First-principles data

With rMS-RPBEl, we obtain for SnMgCs2Te4 [I-42m] an energy of formation of -0.81 eV/atom. Calculations on MoWNbTa [I4/mmm] with DFT-PBEsol yield a density of states within about 0.2 eV of the Fermi level of 0.609 states/eV per atom. With DFT-PBEsol, we obtain for AuAgI2 [C2/m] an energy of formation of -0.19 eV/atom. Calculations on Ni3Si2 [R-3m] with MACE-MPA-0 (machine-learned potential) (remark: without LO-TO splitting) yield a top optical phonon of 421 cm-1. With AM05, we obtain for Al4V3MnY2C2 [Fmmm] (remark: not the ground state) a density of states within about 0.4 eV of the Fermi level of 0.671 states/eV per atom, a spin polarisation near the Fermi level of -0.06 % and a largest spin moment on one atom of 1.673 μB. Calculations on BeMgAsH [P3m1] with DFT-PBEsol yield an energy of formation of -0.26 eV/atom. With DFT-r2SCAN, we obtain for Mo2W2Si7Ge [I4mm] a volume of 13.6 Å³/atom. With DFT-PBEsol, we obtain for BiIrTe [Pca21] (remark: without LO-TO splitting) a top optical phonon of 192 cm-1.